{"formula": "NaLiBe₂P₂", "sg": "P3̄m1", "xc": "HSE06 hybrid DFT", "theoretical min. direct gap [eV]": 2.737}
{"formula": "tetragonal scheelite bismuth orthovanadate", "case": "under biaxial strain of +1.5% in the (110) plane", "xc": "DFT (PBEsol)", "theoretical min. direct gap [eV]": 2.207}
{"formula": "InGa₂As₃", "sg": "C222", "xc": "HSE06 hybrid DFT", "theoretical min. direct gap [eV]": 0.835}
{"formula": "ordered Mg₀.₇₅Zn₀.₂₅O", "sg": "Pm3̄m", "xc": "DFT (PBEsol)", "theoretical min. direct gap [eV]": 3.357}